DFT results

compound & case & theory & remark & isotropic ²⁹Si hyperfine coupling a [MHz] & axial ²⁹Si hyperfine coupling b (A∥ = a + 2b) [MHz] \\
\hline
4H-CSi & ruthenium in an interstitial position (Ru$_{i}$), 4H polytype, charge +1, spin 1/2, about Cs symmetry, nucleus: Si with 4 C at 1.84 to 1.88 Å, 4.01 Å from the atom with the most spin & r2SCAN on HSE06 geometries & the isotropic part lacks core polarization & -69.9 & -6.02 \\